Simulation summary

Q: What does r2SCAN+rVV10 give for PtGeS$_{2}$Se (C2/m, no. 12)?
A: The mean interatomic distance between platinum and its 4 nearest neighbouring atoms is 2.380 angstrom.

Q: What does r2SCAN+rVV10 give for PtPdGe$_{2}$S$_{4}$Se$_{2}$ (Cm, no. 8)?
A: The mean interatomic distance between platinum and its 4 nearest neighbouring atoms is 2.378 angstrom and the mean interatomic distance between palladium and its 4 nearest neighbouring atoms is 2.393 angstrom.

Q: What does r2SCAN meta-GGA give for La2CuPtAu2Ge4 (C222)?
A: The mean interatomic distance between platinum and its 4 nearest neighbouring atoms is 2.589 angstrom.

Q: What does r2SCAN meta-GGA give for Ag$_{2}$PtPdSr$_{2}$Ge$_{4}$ (C222, no. 21)?
A: The mean interatomic distance between platinum and its 4 nearest neighbouring atoms is 2.563 angstrom.